## α-cristobalite SiO2(101) at a hydroxyl coverage of 4.9 nm⁻² (one OH per silanol Si), reaction Y-O-H* + SiMe3(NMe2) → Y-O-SiMe3* + HNMe2 (next cycle's ligand exchange; following O-H* + YCp3 → O-Y(C5H5)2* + CpH and then O-Y(C5H5)2* + H2O → O-Y(C5H5)(OH)* + CpH and then O-Y(C5H5)(OH)* + H2O → O-Y(OH)2* + CpH; the grafted Y is bonded to three O and one OH of the surface), 1.63 nm² surface cell
RPBE//r2SCAN+rVV10 results
remark: not checked against measurements; a surface group had already gained or lost an atom, unlike in the equation; the reference surface relaxed to a lower form; the starting fragment isn't quite the equation's
reactant adsorption energy (negative if bound): 0.07 eV
reaction energy with reactants and products at infinite separation: -0.62 eV
E_rxn at the preferred site among those considered (non-interacting reactants to non-interacting products): -0.84 eV
ΔE (separated reactants → adsorbed products, before desorption): -0.51 eV
desorption energy of the gas-phase product: -0.12 eV